Q: What does GGA-PBEsol give for argon replacing tungsten at the pure edge (1/2)⟨111⟩ dislocation in W in Im-3m (Burgers vector 1/2⟨111⟩, line along ⟨112⟩, glide plane (110), one defect per 7.7 Å of line) (remark: the same calculation in r2SCAN missed its lab check)?
A: The defect–dislocation binding energy, positive for attraction is 2.61 eV.

Q: What does RPBE on rescaled r²SCAN geometries give for a suspended (100)-oriented film, 0.51 nm in thickness, of ScAl in Pm-3m (3 atomic layers, both faces Al-terminated)?
A: The density of states at the Fermi level is 0.784 states/(eV atom).

Task: estimate the HISS + transition-state theory with a kT/h prefactor result for a Si dangling bond (backed by two Si and one Ge, a centre of the Pb family) near the interface of SiO2 on Si0.5Ge0.5(001) strained to Si (0.9 Å into the Si0.5Ge0.5 from interface 1, total charge 0, reaction: Si-H + HF → Si-F + H2) (remark: one path at one site in one model; not checked against measurements).
Answer: log₁₀ of the forward reaction rate (s⁻¹) including zero-point energy at 125 °C -7.6 and log₁₀ of the forward reaction rate (s⁻¹) including zero-point energy at 400 °C 1.0

Task: estimate the PBEsol on r²SCAN geometries result for vacancy-assisted Zn migration in AuAl<sub>2</sub> in Fm-3m (on Al's site, paired with a vacancy of Al) (remark: not checked against measurements; activation energies built on it missed their lab check).
Answer: migration barrier in all three dimensions 0.97 eV and E<sub>saddle</sub>,max (solute hops) − E<sub>min</sub> (solute–vacancy pair) 0.77 eV

Task: estimate the r²SCAN-D4//ωB97X-D3(BJ) result for the vapor-phase conversion of Al(C<sub>2</sub>H<sub>5</sub>)<sub>3</sub> and NH<sub>2</sub> into Al(C<sub>2</sub>H<sub>4</sub>)(C<sub>2</sub>H<sub>5</sub>)<sub>2</sub> and NH<sub>3</sub> by an abstraction mechanism (remark: the same calculation in ωB97M-V missed its lab check on activation energies; the saddle lies below the separated products).
Answer: activation enthalpy at 298 K relative to the separated reactants on the doublet surface -120.1 kJ mol⁻¹

Task: estimate the transition-state theory with Eckart tunneling on PW6B95-D3(BJ)//ωB97X-D3(BJ) result for the reaction of Ti(CH<sub>3</sub>)Cl<sub>3</sub> with HI to form TiCl<sub>3</sub>I and CH<sub>4</sub> in the gas phase (remark: the same calculation in ωB97M-V missed its lab check on rates).
Answer: log₁₀ of the rate coefficient in cm³ molecule⁻¹ s⁻¹ at 100 °C in the high-pressure limit -21.9, log₁₀ of the rate coefficient in cm³ molecule⁻¹ s⁻¹ at 200 °C in the high-pressure limit -20.2, log₁₀ of the rate coefficient in cm³ molecule⁻¹ s⁻¹ at 300 °C in the high-pressure limit -19.0 and log₁₀ of the rate coefficient in cm³ molecule⁻¹ s⁻¹ at 400 °C in the high-pressure limit -18.2

Task: estimate the PBEsol ΔSCF on r²SCAN+rVV10 geometries result for a surface O atom (bonded to 3 Hf, and to Ni of the adsorbate; 1.2 Å below the adsorbate-free surface's top heavy atom) beside the adsorbed product of the step Ni(CO)4 → Ni(CO)3* + CO on hydroxylated monoclinic HfO2(-111), with 2.3 terminal OH and 2.3 bridging OH per nm² (coverage 0.76 per nm²) (remark: its lab check passed, but had no case like this; the product may have lower forms).
Answer: O 1s core ionization energy (relative to the vacuum level of the surface with no adsorbate, calibrated using one experimental peak) 535.72 eV and binding energy offset of the oxygen 1s photoemission peak from the substrate's own peak 0.38 eV

Task: estimate the DD-r²SCAN result for a complex of Si-site Sn and a native O interstitial in low quartz (SiO<sub>2</sub>) (in its lowest form at each charge) (remark: the supercell may bias an open shell's anisotropy; not checked against measurements).
Answer: sensitivity of the defect formation energy to biaxial tensile strain in the (001) plane, charge state +1, electron chemical potential at the VBM -105 meV/%, dE_f/dε for uniaxial stress ∥ [100] (ε > 0 in tension, q = +1, E<sub>F</sub> = E<sub>VBM</sub>, min. over orientations) -96 meV/% and upper limit over orientations of the formation energy vs. tensile strain slope, uniaxial stress along [100], charge +1, Fermi energy at the valence band edge 39 meV/%

Task: estimate the HSE06 ΔSCF on r²SCAN+rVV10 geometries result for a C atom (in C8H21N2Si; bonded to 3 C and N; C-C 1.52 to 1.53 Å, C-N 1.53 Å) of reacted SiH2(NHtBu)2 (split into C8H21N2Si (on Si) and H (on Si)) on bare Si(100), with buckled dimers (p(2×2)) (coverage 0.42 per nm²) (remark: its lab check passed, but had no case like this; other products may be lower).
Answer: C 1s core ionization energy (relative to the vacuum level of the surface with no adsorbate, calibrated using one experimental peak) 291.66 eV

Q: What does r²SCAN+rVV10 with HSE06 band edges give for Bi-site W in rhombohedral Bi<sub>2</sub>Te<sub>3</sub> in R-3m (remark: a charge may not be stable; such peaks were too low in GaN; this method missed its lab check on levels)?
A: The vertical emission energy for radiative electron capture by the +1 state is 0.48 eV.

Q: What does rev-vdW-DF2 give for an ordered monolayer of the phosphonic acid C6H6F9O3P (R-PO(OH)2 → RPO3H* + H*, R = 1H,1H,2H,2H-perfluorohexyl, H* on a surface anion) on bare monoclinic WO3(001) (1.84 molecules per nm², 1 per cell) (remark: protons moved, so the layer isn't quite the equation's product)?
A: The number of gauche defects in the tails is 0 per cell, the avg. no. of bonds to substrate is 1 per molecule and the bond length between the molecule's anchoring O atom and the substrate W is 2.14 angstrom.

Task: estimate the RPBE//rev-vdW-DF2 result for Rh(CH2CHCHCH2)Cp adsorbed on Rh(211) precovered with 7.9 NH per nm² (1.78 nm² cell) (remark: the same calculation in rev-vdW-DF2 missed its lab check on clean surfaces).
Answer: formation energy (against Rh(CH2CHCHCH2)Cp(g)) 0.31 eV

Q: What does TASK give for interstitial H near the interface of amorphous SiO2 on β-Ga2O3(-201) (5.9 Å into the amorphous SiO2 from interface 2, bonded to 1 O at charge +1, bonded to 1 Si at charge -1) (remark: one site in one model; shallow levels aren't counted; includes a wider rearrangement of the stack; its depth differs with its charge)?
A: The preferred charge state for Fermi level at VBM (β-Ga<sub>2</sub>O<sub>3</sub>) is 1 e and the ground-state charge q at the n-type limit (E<sub>F</sub> = CBM) of β-Ga<sub>2</sub>O<sub>3</sub> is -1 e.

Q: What does rev-vdW-DF2 give for the decomposition of Al(C<sub>2</sub>H<sub>5</sub>)<sub>3</sub>* to Al(C<sub>2</sub>H<sub>5</sub>)<sub>2</sub>* + C<sub>2</sub>H<sub>5</sub>* on the (110) face of CoAl terminated by both aluminum and cobalt and carrying 14.3 Al adatoms per square nanometer (0.91 nm² cell) (remark: this method missed its lab check on clean surfaces' barriers; an adsorbed state may be short-lived; it may split as it lands; the saddle has no imaginary mode on a rigid slab)?
A: The activation energy from the adsorbed reactant is 0.01 eV.

Task: estimate the B3LYP-D4/C-PCM result for the first transition state in the aqueous cleavage of the Si-Si bond of SiF3-Si(SiH3)2GeH3 (a cluster model of SiGe) by water (3 further explicit waters, in pure water, associative path; at this point: Si-O forms and H transfer).
Answer: interatomic distance r(Si-Si) for the bond to the departing group 2.345 angstrom, modulus of the imaginary frequency ω<sub>i</sub> 214 cm^-1, interatomic distance r(Si-O) for the developing bond 2.258 angstrom and angle between the forming bond and the leaving-group bond 178 degrees

Task: estimate the DD-RSH-CAM result for the Cu interstitial in Al<sub>8</sub>SbAs<sub>7</sub> in F-43m (an ordered alloy) (remark: a lower state may be missing; this method missed its lab check).
Answer: maximum stable charge state 1 e and minimum stable charge state 0.00 e

Task: estimate the r²SCAN result for the oxygen vacancy with an added hydrogen atom near the interface of Al<sub>2</sub>O<sub>3</sub> deposited on GaN(0001) (1.1 Å into the amorphous Al2O3 from interface 2, the N face, (000-1), of GaN against Al2O3) (remark: one site in one model; the passivant doesn't stay bonded at the defect; includes a wider rearrangement of the stack; its depth differs with its charge; not checked against measurements).
Answer: energy released on binding a free H atom, with the defect in charge state +1 both before and after 3.87 eV

Q: What does r²SCAN+rVV10//rev-vdW-DF2 give for the reaction AlCpCl* → Al(Cp)* + Cl* on Al/Cu-terminated η2-CuAl(001) (axes b < c < a) (remark: this method puts whole depositions too far uphill)?
A: The surface reaction energy ΔE, each adsorbate in its own cell is 0.31 eV.

Task: estimate the LAK on r²SCAN geometries result for an H atom (of a hydroxyl; nearest O at 0.981 and 1.77 Å; its O has Ga at 1.88 Å (which has 4 O), Zn at 1.94 Å (4 O)) at interstitial H (charge +1; as a hydroxyl; nearest metals Zn at 2.3 Å, Zn at 2.3 Å, Ga at 2.4 Å, Zn at 2.5 Å and Ga at 3.0 Å) in amorphous Ga-Zn mixed oxide with a molar Ga-to-Zn ratio of 1:1 (remark: such values missed their lab check, which had only other elements; a learned potential made the glass).
Answer: C_Q (e²qQ/h) of ²H 0.234 MHz and EFG asymmetry parameter η 0.07

Task: estimate the r²SCAN result for (30-32)[1-210] symmetric tilt grain boundary in hcp Hf (remark: not checked against measurements; may depend on the cell's size).
Answer: work of separation relative to the crystal's relaxed free surfaces 3.21 J m⁻²

Q: What does HSE give for a complex of Hf-site La and Hf-site Sc in HfZrO<sub>4</sub> in Pc (polar orthorhombic phase, Hf and Zr in alternate (001) planes, charge -1, spin 1/2, about C1 symmetry, nucleus: Sc with 7 O at 2.06 to 2.31 Å, part of the defect, 2.1 Å from the atom with the most spin) (remark: transition-metal guests' couplings missed their lab check; this charge is never the stable one)?
A: The ⁴⁵Sc hyperfine tensor eigenvalue closest to zero is -16.3 MHz, the principal ⁴⁵Sc hyperfine coupling constant (second largest in magnitude) is -19.1 MHz, the principal ⁴⁵Sc hyperfine coupling constant (largest in magnitude) is -19.9 MHz and the ⁴⁵Sc contact hyperfine coupling due to core spin polarization is 1.30 MHz.

Q: What does HSE06 ΔSCF give for an O atom (bonded to 1 Si at 1.62 Å and 1 Sb at 2.02 Å with an angle of 151°; bonded to the added Sb; at the Si0.75Ge0.25/SiO2 interface at the channel's upper face) at a Si dangling bond (backed by one Ge, one O and one Si) with Sb in place of the Si (charge 0; 0.3 Å into the Si0.75Ge0.25 from the Si0.75Ge0.25/SiO2 interface at the channel's upper face) in a stack of HfO<sub>2</sub> with an interfacial layer of SiO<sub>2</sub> on Si<sub>0.75</sub>Ge<sub>0.25</sub>(001) strained to match silicon (remark: atoms' shifts narrowly missed their lab check; one small model of the interface; the alloy is an ordered stand-in)?
A: The O 1s CLS vs. the same atom with the defect absent is -0.94 eV.

Q: What does RPBE ΔSCF on r²SCAN+rVV10 geometries give for a surface Mo atom (bonded to 10 Mo, and to C and Hf of the adsorbate; 0.1 Å above the adsorbate-free surface's top heavy atom) beside intact adsorbed Hf(MeCp)2Me(OMe) on bare Mo(110) (coverage 0.65 per nm²) (remark: its lab check passed, but had no case like this; partly dissociated, with a bond stretched by over 18%; at best metastable, as a reacted form is lower)?
A: The E<sub>B</sub>(Mo 3d5/2) (E<sub>F</sub> = 0, calibrated to one experimental line) is 227.70 eV and the binding energy offset of the molybdenum 3d5/2 photoemission peak from the substrate's own peak is -0.19 eV.

Task: estimate the RPBE//r²SCAN+rVV10 result for the reaction O-H* + TiCl4 → O-TiCl3* + HCl (first ligand exchange) on hydroxylated hexagonal La<sub>2</sub>O<sub>3</sub>(0001) at a coverage of 10.0 OH per nm² (1.20 nm² cell) (remark: r2SCAN+rVV10 missed its lab check on barriers; other bonds change too; the products lie above the transition state; the saddle covers only part of the step).
Answer: activation barrier relative to the adsorbed state 0.25 eV